First-principles data

With r²SCAN, we obtain for Na2CrV2Se6 (sodium chromium vanadium selenide) (C2/m) a site-resolved magnetic moment (Cr) of 2.91 Bohr magnetons and a site-resolved magnetic moment (V) of 1.69 Bohr magnetons.

Calculations on CuVTe2 (copper vanadium telluride) (P21/m) with r²SCAN yield a site-resolved magnetic moment (Cu) of -0.04 Bohr magnetons and a site-resolved magnetic moment (V) of 2.08 Bohr magnetons.

Calculations on Na2PaPuTe4 (sodium protactinium plutonium telluride) (P2/m) with r2SCAN+rVV10 yield a site-resolved magnetic moment (Pa) of 1.34 Bohr magnetons and a site-resolved magnetic moment (Pu) of 5.24 Bohr magnetons.

Calculations on intermetallic Zr2MnFe3 (P63/mmc) with r²SCAN yield a site-resolved magnetic moment (Zr) of -0.81 Bohr magnetons, a site-resolved magnetic moment (Mn) of 3.05 Bohr magnetons and a site-resolved magnetic moment (Fe) of 2.48 Bohr magnetons.

With r2SCAN+rVV10, we obtain for CsNa2GdBr6 (cesium sodium gadolinium bromide) (R3) a site-resolved magnetic moment (Gd) of 6.98 Bohr magnetons.

Calculations on FeH2C8O8F12 (P-1) with r2SCAN+U+rVV10 yield a site-resolved magnetic moment (Fe) of 3.49 Bohr magnetons.

With r²SCAN, we obtain for intermetallic Ti2FeAl (P4/mmm) a site-resolved magnetic moment (Ti) of -0.54 Bohr magnetons and a site-resolved magnetic moment (Fe) of 1.92 Bohr magnetons.

With r²SCAN, we obtain for intermetallic Ti4MnCo5 (P4/mmm) a site-resolved magnetic moment (Mn) of 3.55 Bohr magnetons.

Calculations on intermetallic HfCo5 (F-43m) with r²SCAN yield a site-resolved magnetic moment (Hf) of -0.33 Bohr magnetons.

Calculations on K2TlWBr8 (potassium thallium tungsten bromide) (P-1) with r2SCAN+U+rVV10 yield a site-resolved magnetic moment (Tl) of -0.19 Bohr magnetons and a site-resolved magnetic moment (W) of 1.34 Bohr magnetons.

Calculations on Ni2PdNpO8 (nickel palladium neptunium oxide) (Cmmm) with r2SCAN+U yield a site-resolved magnetic moment (Ni) of 1.50 Bohr magnetons, a site-resolved magnetic moment (Pd) of 0.17 Bohr magnetons and a site-resolved magnetic moment (Np) of 1.14 Bohr magnetons.

Calculations on Li4U3NpS8 (lithium uranium neptunium sulfide) (R-3m) with r²SCAN yield a site-resolved magnetic moment (U) of 2.47 Bohr magnetons and a site-resolved magnetic moment (Np) of 3.63 Bohr magnetons.

With r²SCAN, we obtain for WCrIr6 (P-6m2) a site-resolved magnetic moment (Cr) of 2.29 Bohr magnetons.

Calculations on K3Tl2CaO6 (C2/m) with r²SCAN yield a site-resolved magnetic moment (Tl) of 0.03 Bohr magnetons.

Calculations on CrNb3P6O24 (R3) with r2SCAN+U yield a site-resolved magnetic moment (Cr) of 2.43 Bohr magnetons.

Calculations on intermetallic Ti4NbGa3 (I4/mcm) with r²SCAN yield a site-resolved magnetic moment (Ti) of 0.55 Bohr magnetons and a site-resolved magnetic moment (Nb) of -0.11 Bohr magnetons.